Calculated properties

crystal & space group & case & theory & remark & magnetic moment [μB per atom] \\
\hline
Co$_{4}$Zr$_{3}$Hf & Pmmm, orthorhombic & - & DFT (PBEsol) & doubtful & 0.2 \\
Heusler-type trimanganese silicide & - & (001)-plane biaxial strain: +1% & r2SCAN+SOC & - & 0.7 \\
CsMoSO6 & P312 & - & SOGGA & - & 0.0 \\
PtNi7 & P-6m2 & - & r2SCAN meta-GGA & - & 0.7 \\
HfCrRuAl & F-43m & +1.6% biaxial strain in the (111) plane & rSCAN & - & 0.8 \\
Pd6Co & C2/m & - & DFT (PBEsol) & - & 0.6 \\
Pt$_{2}$Co & Immm, orthorhombic & parallel magnetic moments & DFT-LDA & - & 0.8 \\
Ag$_{3}$FeF$_{7}$ & Cmmm, orthorhombic & - & WC & - & 0.4 \\
cobalt metatitanate & Pnma, orthorhombic & same cell size and shape as MnTiO$_{3}$ & DFT (PBEsol) & - & 0.6 \\
Ir2Co4PtGeSi4 & I4mm & - & DFT (PBEsol) & - & 0.1 \\
TlMnF3 & Pm-3m & +1% uniaxial strain along [001] & DFT (PBEsol) & - & 0.0 \\
Nb2Co4Pt3 & P-3m1 & - & DFT (PBEsol) & - & 0.4 \\
Rh$_{2}$CrS$_{4}$ & Fd$\bar{3}$m, cubic & - & SCAN+rVV10 & - & 0.0 \\
RuSmGe & P4/nmm, tetragonal & - & HSE06 hybrid DFT & - & 2.0 \\
VBaF$_{6}$ & R$\bar{3}$, rhombohedral & - & LDA+U & - & 0.1 \\
MnGe$_{4}$S$_{5}$ & I4, tetragonal & spins antiparallel between neighbouring (110) planes & HSE06 hybrid DFT & - & 0.0 \\
Ni3Co3Ga2 & Pmmm & +3.6% biaxial strain in the (001) plane & DFT (PBEsol) & - & 0.6 \\
SnCe & Cmcm, orthorhombic & same cell size and shape as CeGa & DFT (PBEsol) & - & 0.2 \\
LaMn2Si2N & Cmmm & - & TM & - & 0.0 \\
GdKSeS & P2/m, monoclinic & - & DFT (PBEsol) & - & 1.8 \\
bismuth nickel oxide & R3m, rhombohedral & - & r2SCAN meta-GGA & - & 0.2 \\
AuNi$_{6}$Pt & P4/mmm, tetragonal & (001)-plane biaxial strain: -1.5% & r2SCAN meta-GGA & - & 0.6 \\
GaCoCu$_{2}$Se$_{4}$ & Fmm2, orthorhombic & parallel magnetic moments & HSE06 hybrid DFT & - & 0.3 \\
AlFe$_{2}$Ge & I4/mmm, tetragonal & - & DFT (PBEsol) & - & 0.1 \\
PrKS$_{2}$ & R$\bar{3}$m, rhombohedral & (0001)-plane biaxial strain: +0.8% & vdW-DF2 & - & 0.5 \\
Fe$_{3}$Pt$_{4}$Co & I4/mmm, tetragonal & - & v2-sregTM & not the ground state; doubtful: the cells may be in different spin or electronic states, so their differences needn't come from the stated change & 1.3 \\
Ba2OsP2 & I4/mmm & - & DFT-LDA & - & 0.0 \\
GaNi$_{7}$ & I4/mmm, tetragonal & - & HSEsol & - & 0.6 \\
ZrMn4In & F-43m & spins tetrahedral & HSE06 hybrid DFT & - & 0.0 \\
manganese germanium nitride & P6$_{3}$/mmc, hexagonal & - & r2SCAN meta-GGA & - & 0.7 \\
Pt$_{2}$Fe$_{5}$ & C2/m, monoclinic & same cell size and shape as Fe$_{5}$Co$_{2}$ & DFT (PBEsol) & - & 1.6 \\
MnAlBSnO$_{6}$ & R3, rhombohedral & - & r2SCAN meta-GGA & - & 0.5 \\